Task: estimate the r2SCAN result for an Ag_{Cu} center (next to 3 Co and 9 Cu) in CoNi4Cu3 [P3m1, no. 156] (8.33% Ag) (remark: doubtful: differences from other cells or methods may come from unequal k-meshes, smearings or other settings).
Answer: net μ_spin per cell 17.45 μB

Task: estimate the PET-OMat-S (machine-learned potential) result for MnFe3Zn2Al2 [Fmmm, no. 69] (remark: doubtful: it relaxed to a cell whose proportions differ from the given one's by over 8%).
Answer: Hill shear modulus 57.68 GPa, modulus of elasticity (Hill average) 148.3 GPa, maximum zone-centre phonon frequency ω_max of the modelled cell 347.5 cm⁻¹, enthalpy of mixing ΔH_mix from the P4/mmm end members Fe2ZnAl and Mn2ZnAl -5.485 meV per atom, ν_VRH 0.286 and longitudinal sound velocity v_l (polycrystalline) 5.397 km s⁻¹

Q: What does PBEsol give for an In_{Si} center (next to 3 C and 1 Ge) in ordered Sn0.5Si1.5GeC [P3m1, no. 156] (1 in 12)?
A: The substitution energy E_sub is -0.81 eV.

Q: What does r2SCAN give for a neutral V_{Pd} center (next to 2 Au, 8 Pd and 2 Pt) in PtPd6Au [P4/mmm, no. 123] (32-atom cell)?
A: The electronic DOS in a window of about ±0.4 eV centered on the Fermi energy is 1.471 states/eV per atom.

Q: What does PBEsol give for a neutral Kr_{i} center in RbAu3Si [R3, no. 146] (35-atom cell)?
A: The calculated electronic gap between occupied and empty levels is 0.000 eV.

Task: estimate the HISS result for the (010) surface of SrAu2SiSe4 [I222] (15.4 Å film).
Answer: calculated band gap 2.41 eV

Q: What does LDA give for LaRhNiSnSb [P4/nmm, no. 129]?
A: The calculated band gap is 0.00 eV.

Q: What does HSE06 give for PtAu3 (110) [Pmmm, no. 47] (7.0 Å film) (remark: doubtful)?
A: The WF is 5.29 eV.

Task: estimate the WC result for the (010) surface of Y6AsSe5 [C2/m] (18.1 Å film).
Answer: WF 2.40 eV

Q: What does TASK give for MnFe3Co4Ni8 [Pmm2, no. 25]?
A: The electronic DOS in a window of about ±0.4 eV centered on the Fermi energy is 0.633 states/eV per atom, the spin polarisation in the vicinity of the Fermi level is -58.39 % and the largest on-site spin moment is 3.715 μB.

Task: estimate the r2SCAN+D3(BJ)+SOC result for SrPtGe (001) [P2_13, no. 198] (13.2 Å film).
Answer: electronic DOS in a window of about ±0.2 eV centered on the Fermi energy 0.371 states/eV per atom

Task: estimate the HSE06 result for Cs5AuAs2 (11-20) [R-3m, no. 166] (12.3 Å film).
Answer: surface energy per unit area 0.21 J/m²

Q: What does LDA give for C15 TiCo2 [Fd-3m]?
A: The electronic DOS in a window of about ±0.4 eV centered on the Fermi energy is 1.343 states/eV per atom.

Q: What does HSE06 give for rhombohedral barium bismuthate?
A: The calculated width of the largest electronic gap close to E_F is 1.058 eV and the calculated electronic gap between occupied and empty levels is 1.058 eV.

Task: estimate the r2SCAN result for Ti4Ga5Sn [P4/m].
Answer: electronic DOS in a window of about ±0.2 eV centered on the Fermi energy 0.417 states/eV per atom

Q: What does r2SCAN give for Ni5Cu7 [C2/m, no. 12]?
A: The electronic DOS in a window of about ±0.4 eV centered on the Fermi energy is 1.095 states/eV per atom.

Q: What does PET-OMat-S (machine-learned potential) give for a neutral Ta vacancy in TaNb4TiC3 [Cm] (36-atom cell, from the pure elements)?
A: The E_form is 4.42 eV.

Q: What does TASK give for ordered CaS0.8Se0.2 (010) [C2/m, no. 12] (8.0 Å film)?
A: The electron affinity (EA) is 1.01 eV.

Task: estimate the LDA result for MgV4O10 [Amm2, no. 38].
Answer: electronic DOS in a window of about ±0.4 eV centered on the Fermi energy 0.279 states/eV per atom, spin polarisation in the vicinity of the Fermi level 59.47 % and largest on-site spin moment 0.489 μB

Q: What does PBEsol give for the (010) surface of Y2IrNi [P21/m] (8.1 Å film)?
A: The WF is 3.47 eV.

Q: What does PBEsol give for AgAuAl2O4 (11-20) [P-6m2, no. 187] (7.2 Å film)?
A: The VBM depth below vacuum is 4.38 eV.

Q: What does GAM give for HfNbTi2C4 (010) [Cm, no. 8] (6.3 Å film)?
A: The electronic DOS in a window of about ±0.2 eV centered on the Fermi energy is 0.466 states/eV per atom.

Task: estimate the LDA result for a neutral Sn-on-S antisite (site 3 of 3) in Sn4S3Se4Te [Pm] (24-atom cell, from the pure elements).
Answer: E_form 1.37 eV

Q: What does r2SCAN give for an Ir_{Co} center in CoPtNi2Al4 [P4mm, no. 99] (1 in 4)?
A: The electronic DOS in a window of about ±0.4 eV centered on the Fermi energy is 0.377 states/eV per atom, the spin polarisation in the vicinity of the Fermi level is 7.02 %, the net μ_spin per cell is 1.701 μB and the largest on-site spin moment is 0.738 μB.

Task: estimate the r2SCAN result for a neutral V_{Si} center in BeNi2Si [P4/mmm, no. 123] (32-atom cell, from the pure elements).
Answer: E_form 0.88 eV

Q: What does r2SCAN give for a W_{Ti} center (site 1 of 3) in ordered Hf0.5Ti1.5CAs [P3m1, no. 156] (1 in 12)?
A: The substitution energy E_sub is 1.35 eV.

Q: What does HSE06 give for Sb substituting for Ti in ZrTi2N4 [Cmcm] (12.5% Sb)?
A: The electronic DOS in a window of about ±0.4 eV centered on the Fermi energy is 0.056 states/eV per atom.

Q: What does HSE06 give for a neutral Ba_{Rh} center (5-fold site) in BaRh6Ge4 [P-6m2, no. 187] (33-atom cell, from the pure elements) (remark: doubtful: it includes the strain energy of another functional's geometry)?
A: The E_form is 4.80 eV.

Task: estimate the PBEsol result for barium hexaboride (110) [Pm-3m, no. 221] (6.0 Å film) (remark: doubtful).
Answer: WF 4.47 eV
Experimentally, BaB6 (Pm-3m) has a work function of 3.45 eV (Richardson constant 16 A/cm2K2).

Task: estimate the r2SCAN result for a neutral v_{Zr} center in Zr2V3Ir [P6_3/mmc, no. 194] (36-atom cell).
Answer: average outward displacement of the defect's nearest neighbors -0.012 angstrom and displacement d_max of the most displaced host atom 0.130 angstrom

Q: What does PBEsol give for Li2BaCd2Ge2 (10-11) [R-3m, no. 166] (7.8 Å film)?
A: The WF is 3.40 eV.

Q: What does MACE-MPA-0 (machine-learned potential) give for a Ni_{Pt} center in L12 Fe3Pt [Pm-3m, no. 221] (1 in 8)?
A: The substitution energy E_sub is 0.60 eV.